rhombohedral Ni₃Cu (space group #166), pair: Cu Ni
functional: PET-OMATPES, in a cluster expansion on structures that the potential relaxed and DFT didn't
antisite fraction at 1000 K from an MLIP-based cluster expansion: 75 %
chemical ordering energy from a cluster expansion fitted to a machine-learning potential: 10 meV per atom

Ta3Os (space group Pm-3n), pair: Os Ta
functional: PET-MAD, in a cluster expansion on structures that the potential relaxed and DFT didn't
antisite fraction at 1000 K from an MLIP-based cluster expansion: 0.0 %
chemical ordering energy from a cluster expansion fitted to a machine-learning potential: 211 meV per atom

Ti5VSb2 (space group P-4m2), pair: Ti V
functional: PET-OMATPES, in a cluster expansion on structures that the potential relaxed and DFT didn't
antisite fraction at 1000 K from an MLIP-based cluster expansion: 83.3 %
chemical ordering energy from a cluster expansion fitted to a machine-learning potential: -2 meV per atom

BaSi3P2Se4 (space group C2), pair: P Se
functional: PET-MAD, in a cluster expansion on structures that the potential relaxed and DFT didn't
antisite fraction at 1000 K from an MLIP-based cluster expansion: 0.1 %
chemical ordering energy from a cluster expansion fitted to a machine-learning potential: 209 meV per atom